According to harmonic transition-state theory on r2SCAN+rVV10//rev-vdW-DF2, MoO2(CH3)Br* + H* → MoO2Br* + CH4* on Mo(111) (remark: the same calculation in rev-vdW-DF2 missed its lab check on barriers) has a lg(k_f/s⁻¹) at 200 °C, site-normalised, unit coverages of 2.5, a lg(k_f/s⁻¹) at 300 °C, site-normalised, unit coverages of 4.5, a lg(k_f/s⁻¹) at 400 °C, site-normalised, unit coverages of 5.9 and a common logarithm of the rate constant of the back reaction in s⁻¹ per site, at 300 °C and unit coverages of 4.4. According to r2SCAN-D4//ωB97X-D3(BJ), the gas-phase ion-pair formation e⁻ + CF3C≡CH → CF3CC⁺ (rearranged) + H⁻ + e⁻ (parent molecule: 3,3,3-trifluoropropyne) (remark: not checked against measurements) has a thermochemical threshold E_th(0 K) of 15.02 eV. According to r2SCAN, an H atom (of a hydroxyl; nearest O at 0.977 and 1.91 Å; its O has In at 2.27 Å (which has 6 O), In at 2.30 Å (5 O), In at 2.32 Å (6 O)) at interstitial H (charge -1; as a hydroxyl; nearest metals In at 2.3 Å, In at 2.4 Å, In at 2.4 Å, In at 2.8 Å and In at 2.9 Å) in a-In–Ga–Zn–O with cation ratio In:Ga:Zn = 3:1:2 (remark: such values missed their lab check, which had only other elements; a learned potential made the glass; it may ionize in a larger cell; metals trap two of the electrons, and in HSE06 such forms are almost never as stable as charge +1) has a NQCC C_Q for ²H of 0.257 MHz and a quadrupole asymmetry parameter η of 0.07. According to r2SCAN+rVV10, the etch step (*Ge)(*GeH)(*Si)Si(OH) + HF(g) + H2O(g) → (*Ge)(*GeH)(*Si)SiF + H2O(g) + H2O(g) (HF replacing OH, with H2O as the proton's relay) on (100) surface of Si0.5Ge0.5 whose dimers each carry OH on silicon and H on germanium, on alternate sides of the row (reactant geometry at Si: r(Si–O) = 1.66, r(Si–Si) = 2.36, r(Si–Ge) = 2.40 and 2.47 Å, scissile bond 1.66 Å, A_cell = 1.22 nm²) (remark: one random arrangement of the alloy; the saddle covers only part of the step) has a zero-point energy term ΔZPE in the reaction barrier from the adsorbed state of -0.03 eV and a ZPE correction to the transition-state energy relative to the separated reactants of 0.18 eV. At the HSE06 on r2SCAN geometries level, an O atom (bonded to 2 In and 1 Ga; 3.59 Å from the defect) at an O vacancy holding one H (charge -1; as H on metal; the missing O was bonded to 3 In; nearest metals Ga at 1.6 Å, In at 2.1 Å, In at 2.1 Å, In at 2.2 Å and In at 3.9 Å) in a-In–Ga–Zn–O with cation ratio In:Ga:Zn = 10:1:1 (remark: such values missed their lab check; a learned potential made the glass; it may ionize in a larger cell; metals trap two of the electrons, and in HSE06 such forms are almost never as stable as charge +1) shows a C_Q(¹⁷O) of 4.76 MHz. According to HISS, an O vacancy near the interface of amorphous Al2O3 on amorphous InGaZnO4 (0.7 Å into the amorphous InGaZnO4 from interface 2) (remark: one site in one model; a metastable level in HSE06; the same calculation in HSE06 missed its lab check) has a thermodynamic charge-state transition energy (+1/0) measured from the valence band top of amorphous InGaZnO4 of 2.38 eV. According to r2SCAN on r2SCAN+rVV10 geometries, the adsorbed product of the step Ta(NMe2)5 → Ta(NMe2)4* + NMe2* on adsorbate-free Ru(0001) (at a coverage of 0.99/nm²) (remark: the product may have lower forms) has a work function with the adsorbate present of 2.84 eV. According to ωB97M-V//ωB97X-D3(BJ), gaseous AsI2 (name: arsenic diiodide) (remark: a ground state's spin is unsure) has a weight of As-centered 4p orbitals in the relaxed anion's excess-electron orbital of 83 %, a weight of I-centered 5p orbitals in the relaxed anion's excess-electron orbital of 15 % and an rms radius of the added electron's orbital at the anion equilibrium geometry of 2.0 Å. According to r2SCAN+rVV10, a freestanding (100)-oriented antipolar Pbca HfO2 thin film with a thickness of 6 cation layers (clean (1×2) slab, indexed to a 10.0 Å × 5.2 Å × 5.0 Å cell) (remark: this method missed its lab check) has a bulk-referenced out-of-plane strain between cation planes 1 and 2 (labeled from the surface, two-face average) of 1.1 %, a bulk-referenced out-of-plane strain between cation planes 2 and 3 (labeled from the surface, two-face average) of 0.7 % and a bulk-referenced out-of-plane strain between cation planes 3 and 4 (labeled from the surface, two-face average) of -0.1 %. At the DD-r2SCAN level, a substitutional Os impurity at the Al site (OsAl) in alpha-Al2O3 (space group R-3c, rhombohedral) (M_tot = 1 μ_B at q = 0, M_tot = 0 μ_B at q = -1) (remark: such barriers missed their lab check, and real ones can be far lower) shows a classical barrier for electron capture at charge state 0 (configuration-coordinate diagram) of 2.20 eV and an activation barrier for capture of an electron at charge 0, Marcus model of 1.88 eV. According to scalar-relativistic r2SCAN, the Nb + I system (two neutral atoms in free space) (lowest-energy electronic solution found) has a relative energy E_rel of the second-lowest vs. the lowest electronic configuration found at 0.6 Å of 0.16 eV, a relative energy E_rel of the second-lowest vs. the lowest electronic configuration found at 0.9 Å of 0.19 eV, a relative energy E_rel of the second-lowest vs. the lowest electronic configuration found at 1 Å of 0.55 eV, a relative energy E_rel of the second-lowest vs. the lowest electronic configuration found at 1.1 Å of 0.36 eV, a relative energy E_rel of the second-lowest vs. the lowest electronic configuration found at 1.2 Å of 0.16 eV and a relative energy E_rel of the second-lowest vs. the lowest electronic configuration found at 1.3 Å of 0.24 eV. According to ωB97M-V/SMD//B3LYP-D4 with no outer waters and a literature proton hydration energy, the protolytic equilibrium [Cu(OH)2(H2O)3] ⇌ H⁺ + [Cu(OH)3(H2O)]⁻ + H2O in aqueous medium (remark: this method missed its lab check; the method's mean absolute error on like measurements is 4.1 log units) has an acid ionization constant (pK_a) at 25 °C of 9.7 and a standard molar Gibbs energy of reaction at 25 °C of 55.4 kJ/mol. According to B3LYP-D4/C-PCM, the intermediate in the aqueous oxidation of the Ge-H bond of Ge(SiH3)2(OH)-H (a cluster model of SiGe) by HO2⁻ (3 further explicit waters, etchant at 1 mol/L, multistep oxidation; at this point: adduct) has a d(Ge–H) for the bond to the leaving group of 1.549 Å. According to r2SCAN+rVV10, single W atom on freestanding monolayer h-BN with one B vacancy (remark: this method missed its lab check) has an E_bind at the most favourable binding site, free-atom reference, positive when bound of 10.47 eV, an energy of the transition state for crossing the sheet, with the free atom as zero of -8.99 eV, an energy at the most stable site relative to bulk W of -2.11 eV, an energy change on moving one W atom from the bulk to the transition state for crossing the sheet of -0.63 eV, a relative energy of the deepest site (zero: adatom on pristine sheet) of -10.13 eV and a saddle-point energy for permeation through the sheet, relative to an adatom on the pristine sheet of -8.65 eV. According to r2SCAN+rVV10, the reaction Zr* + 4 F* + HBr(g) → Zr vacancy + ZrF3Br(g) + HF(g) at a top Zr atom (originally bonded to 6 F) on β-ZrF4 (100) surface (1.54 nm² surface cell) (remark: this method missed its lab check on which materials etch) has a ΔE_overall per atom removed of 3.63 eV. According to scalar-relativistic CCSD(T), the Rb + Zr system (two neutral atoms in free space) (lowest-lying state found, measured from the free-atom dissociation limit) (remark: not checked against measurements) has a V(r = 0.4 Å) of 4344.4 eV, a V(r = 0.45 Å) of 3180.6 eV, a V(r = 0.5 Å) of 2290.0 eV, a V(r = 0.6 Å) of 1238.5 eV, a V(r = 0.7 Å) of 735.2 eV and a V(r = 0.8 Å) of 466.9 eV.